We ran PBEsol at r2SCAN's lattice on an arsenic substitutional neighboring a boron substitutional in Si (0 charge state, C_3v configuration) and found that its mean distance from B to 3 Si neighbours (for the defect's B, 64-site cell, one k-point) is 2.090 Å.